Compound & System & Functional & Remark & Result \\
\hline
reaction Rh(acac)(cod)* + O* → Rh(cyclo[CH2CH2CHCHCH2CHCHCH])(acac)* + OH* on Rh(100) & acac: acetylacetonate, cod: 1,5-cyclooctadiene & optB88-vdW//rev-vdW-DF2 & this method puts whole depositions too far uphill & reaction energy relative to isolated adsorbed species, without coadsorbate interactions -0.18 eV \\
CaMgSi$_{2}$O$_{6}$ with an amorphous structure & reaction Ca-O + NH3 → Ca-NH2 + H-O of one molecule with one Ca-O bond, single Ca–O bond (2.31 Å) chosen for low TS and product energies, attacked Ca with 6 O neighbours, leaving O with 1 Si and 2 Ca neighbours at angles of 108° and 132° to the bond & r²SCAN on r²SCAN+rVV10 geometries & the same calculation in r2SCAN+rVV10 missed its lab check on reaction energies; a learned potential made the glass; other bonds change too; the search is unsure in glasses with a metal; the attacked bond doesn't fully break & product-state energy with the free molecule plus empty glass as the zero of energy (negative = more stable) 0.70 eV \\
CoCl$_{2}$* dissociation to CoCl* + Cl* on the (111) face of Si-terminated CoSi$_{2}$ carrying 3.6 N(CH$_{3}$)$_{2}$ per nm² & surface cell area 1.12 nm² & RPBE//rev-vdW-DF2 & this method puts whole depositions too far uphill & reaction energy relative to isolated adsorbed species, without coadsorbate interactions -0.79 eV \\
LaAlO$_{3}$ with an amorphous structure & reaction Al-O + H2S → Al-SH + H-O of one molecule with one Al-O bond, one representative site: d(Al–O) = 1.76 Å, attacked Al neighbors 4 O, leaving O neighbors 2 Al + 1 La, ∠Al–O–X = 120°, 134° from this bond & PBE0-D3(BJ) on r²SCAN+rVV10 geometries & the same calculation in r2SCAN+rVV10 missed its lab check on reaction energies; a learned potential made the glass; other bonds change too; the search is unsure in glasses with a metal; the molecule falls apart with no barrier; the attacked bond doesn't fully break & product-state energy with the free molecule plus empty glass as the zero of energy (negative = more stable) 1.79 eV \\